Computed values

Q: What does GFN1-xTB (tight binding) give for TaNbW2S4Se4 (P-6m2)?
A: The electronic density of states near the Fermi level (within about 0.4 eV) is 0.540 states/eV per atom and the highest Gamma-point phonon wavenumber of the calculated cell is 356.8 cm-1.

Q: What does PBE give for Te substituting for Sb in CuPt-ordered In2AsSb (R3m) (1 in 7)?
A: The electronic density of states near the Fermi level (within about 0.4 eV) is 0.116 states/eV per atom.